An yttrium atom occupying a germanium lattice site in tetragonal germania (charge 0, spin 1/2, about Cs symmetry, nucleus: Ge with 6 O at 1.88 to 1.91 Å, 4.28 Å from the atom with the most spin, mean of 2 alike) was studied in r2SCAN on HSE06 geometries, where its nuclear quadrupole coupling constant CQ of ⁷³Ge equals 16.0 MHz and its site spin magnetisation (Voronoi-cell integration) equals -0.001 electrons.